Computed values

r²SCAN+rVV10 on r²SCAN geometries run on extra Cu atom in porous organosilicate glass (SiCOH) with two methyl groups to three Si, charge: 0, configurational average over supercells (remark: not checked against measurements; the glass is a bond-switching model) finished: diffusion barrier for 10 Å of travel starting at the global-minimum site = 0.26 eV
HSE06 on r²SCAN geometries run on one excess Cd atom in hydrogenated a-SiCN at 39 at.% H, charge: 0, configurational average over supercells (remark: not checked against measurements; the glass is a bond-switching model) finished: diffusion barrier for 10 Å of travel starting at the global-minimum site = 1.01 eV
HSE06 on r²SCAN geometries run on added Ge atom in a-Al2O3, charge: +2, configurational average over supercells (remark: not checked against measurements; a learned potential made the glass; a lower path may be missing; a saddle is unconfirmed) finished: diffusion barrier for 10 Å of travel starting at the global-minimum site = 3.59 eV
HSE06 on r²SCAN geometries run on an extra Ag atom in amorphous SiO2, charge 0, mean over cells (remark: not checked against measurements; a learned potential made the glass) finished: diffusion barrier for 10 Å of travel starting at the global-minimum site = 0.91 eV
DFT (r2SCAN) run on single K interstitial in amorphous SiO2 containing one OH group for every six Si atoms, charge: +1, configurational average over supercells (remark: not checked against measurements; the glass is a bond-switching model) finished: diffusion barrier for 10 Å of travel starting at the global-minimum site = 0.85 eV
HSE06 on r²SCAN geometries run on added Zn atom in a-Ta2O5, charge: +2, configurational average over supercells (remark: not checked against measurements; a learned potential made the glass) finished: diffusion barrier for 10 Å of travel starting at the global-minimum site = 1.41 eV
HSE06 on r²SCAN geometries run on added Cu atom in a-GeO2, charge: 0, configurational average over supercells (remark: not checked against measurements; a learned potential made the glass) finished: diffusion barrier for 10 Å of travel starting at the global-minimum site = 1.95 eV
DFT (r2SCAN) run on Ga atom dissolved interstitially in amorphous SiBCN with 8% H content, charge: +1, configurational average over supercells (remark: not checked against measurements; the glass is a bond-switching model; the guest binds to a flaw of the glass in some cells; may be too low, as a lower state was found; a lower path may be missing) finished: diffusion barrier for 10 Å of travel starting at the global-minimum site = 2.31 eV
DFT (r2SCAN) run on interstitial Li in a-SiOₓ with stoichiometry parameter x = 1.75, charge: +1, configurational average over supercells (remark: not checked against measurements; the glass is a bond-switching model) finished: diffusion barrier for 10 Å of travel starting at the global-minimum site = 0.72 eV
DD-PBE0 on r²SCAN geometries run on added Cu atom in a-Nb2O5, charge: +2, configurational average over supercells (remark: not checked against measurements; a learned potential made the glass) finished: diffusion barrier for 10 Å of travel starting at the global-minimum site = 1.21 eV
HSE06 on r²SCAN geometries run on an extra Sn atom in amorphous SiO2, charge +1, mean over cells (remark: the same calculation in r2SCAN missed its lab check; a learned potential made the glass) finished: diffusion barrier for 10 Å of travel starting at the global-minimum site = 0.81 eV
HSE06 on r²SCAN geometries run on added Al atom in a-ZrSiO4, charge: +1, configurational average over supercells (remark: not checked against measurements; a learned potential made the glass; charge or spin leaves the guest in some cells; an electronic state is unsure) finished: diffusion barrier for 10 Å of travel starting at the global-minimum site = 3.64 eV
r²SCAN+rVV10 on r²SCAN geometries run on Ru atom dissolved interstitially in amorphous SiBCN with 8% H content, charge: +1, configurational average over supercells (remark: not checked against measurements; the glass is a bond-switching model; the guest binds to a flaw of the glass in some cells; charge or spin leaves the guest in some cells; an electronic state is unsure) finished: diffusion barrier for 10 Å of travel starting at the global-minimum site = 3.22 eV
DD-PBE0 on r²SCAN geometries run on single Na interstitial in a-C:H with 36% H content, charge: +1, configurational average over supercells (remark: not checked against measurements; the glass is a bond-switching model) finished: diffusion barrier for 10 Å of travel starting at the global-minimum site = 0.86 eV
DFT (r2SCAN) run on interstitial Mg in organosilicate glass (SiCOH) with CH2 making up a quarter of the inter-silicon bridges, charge: 0, configurational average over supercells (remark: not checked against measurements; the glass is a bond-switching model; charge or spin leaves the guest in some cells; a lower path may be missing) finished: diffusion barrier for 10 Å of travel starting at the global-minimum site = 2.35 eV
DD-PBE0 on r²SCAN geometries run on an extra Rb atom in hydrogenated amorphous silicon carbonitride (SiCN:H) with 39% H, charge +1, mean over cells (remark: not checked against measurements; the glass is a bond-switching model) finished: diffusion barrier for 10 Å of travel starting at the global-minimum site = 0.81 eV
DD-PBE0 on r²SCAN geometries run on added Cu atom in a-Ta3N5, charge: +1, configurational average over supercells (remark: not checked against measurements; a learned potential made the glass; a lower path may be missing) finished: diffusion barrier for 10 Å of travel starting at the global-minimum site = 1.79 eV
DFT (r2SCAN) run on added Bi atom in a-SiO2, charge: 0, configurational average over supercells (remark: not checked against measurements; a learned potential made the glass; charge or spin leaves the guest in some cells) finished: diffusion barrier for 10 Å of travel starting at the global-minimum site = 2.18 eV
HSE06 on r²SCAN geometries run on one excess Mo atom in hydrogenated a-SiCN at 39 at.% H, charge: 0, configurational average over supercells (remark: not checked against measurements; the glass is a bond-switching model; an electronic state is unsure; a saddle is unconfirmed; a lower path may be missing; charge or spin leaves the guest in some cells) finished: diffusion barrier for 10 Å of travel starting at the global-minimum site = 4.97 eV
PBEsol on r²SCAN geometries run on added La atom in a-LaAlO3, charge: +3, configurational average over supercells (remark: not checked against measurements; a learned potential made the glass) finished: diffusion barrier for 10 Å of travel starting at the global-minimum site = 3.72 eV
HSE06 on r²SCAN geometries run on added Y atom in a-Si3N4, charge: +1, configurational average over supercells (remark: not checked against measurements; a learned potential made the glass; the guest binds to a flaw of the glass in some cells; a lower path may be missing) finished: diffusion barrier for 10 Å of travel starting at the global-minimum site = 5.75 eV
DFT (r2SCAN) run on single Mg interstitial in amorphous SiO2 containing one OH group for every six Si atoms, charge: +2, configurational average over supercells (remark: not checked against measurements; the glass is a bond-switching model; a lower path may be missing) finished: diffusion barrier for 10 Å of travel starting at the global-minimum site = 1.84 eV
DD-PBE0 on r²SCAN geometries run on added Pb atom in a-Si3N4, charge: 0, configurational average over supercells (remark: not checked against measurements; a learned potential made the glass; the guest binds to a flaw of the glass in some cells; a lower path may be missing) finished: diffusion barrier for 10 Å of travel starting at the global-minimum site = 6.85 eV
PBEsol on r²SCAN geometries run on single Ga interstitial in a-C:H with 36% H content, charge: 0, configurational average over supercells (remark: not checked against measurements; the glass is a bond-switching model; charge or spin leaves the guest in some cells; a lower path may be missing) finished: diffusion barrier for 10 Å of travel starting at the global-minimum site = 2.15 eV